Crystal; Symmetry; Case; Method; Remark; Result
Heusler MnNi₂Sn; Fm3̄m; (110)-oriented surface; RPBE; -; RPBE adsorption energy of O 0.05 eV
hexagonal Co₂Ga₃Ti₃; P6̄2m; (101̄0)-oriented surface; RPBE; -; "RPBE adsorption energy of O -1.91 eV; RPBE adsorption energy of C 1.35 eV; carbon adsorption energy minus oxygen adsorption energy calculated with the RPBE functional 3.265 eV"
Fe3Si; Fm-3m; (110) surface, slab: large; RPBE; -; RPBE adsorption energy of O -0.64 eV
tetragonal PPt₅Tl; P4/mmm; (111)-oriented surface; RPBE; -; "RPBE adsorption energy of O 0.16 eV; RPBE adsorption energy of C 1.89 eV; carbon adsorption energy minus oxygen adsorption energy calculated with the RPBE functional 1.727 eV"
monoclinic Ge₂RhZr₂; C2/m; (201̄)-oriented surface; RPBE; -; RPBE adsorption energy of O -1.365 eV
orthorhombic La₂Ni₃; Cmce; (010)-oriented surface; RPBE; -; RPBE adsorption energy of O -2.617 eV
tetragonal FePd₆Ti; P4/mmm; (112)-oriented surface, slab: large; RPBE; -; RPBE adsorption energy of O -0.43 eV
MnCo3B4; Pm; (012) surface; RPBE; -; RPBE adsorption energy of O -0.662 eV
Hf9Mo4B; P63/mmc; (10-10) surface; RPBE; -; "RPBE adsorption energy of O -3.18 eV; RPBE adsorption energy of C 0.23 eV; carbon adsorption energy minus oxygen adsorption energy calculated with the RPBE functional 3.41 eV"
cubic NRh₂Zr₄; Fd3̄m; -; RPBE; −2.88 eV on another face; RPBE adsorption energy of O -3.518 eV
tetragonal DyScTe; P4/nmm; (001)-oriented surface; RPBE; -; "RPBE adsorption energy of O -2.093 eV; ΔE_OOH* (RPBE) 1.57 eV; RPBE adsorption energy difference ΔE_O − ΔE_OOH -3.67 eV"
monoclinic N₃Sc₂Ti₂; C2/m; (311̄)-oriented surface; RPBE; -; RPBE adsorption energy of O -2.64 eV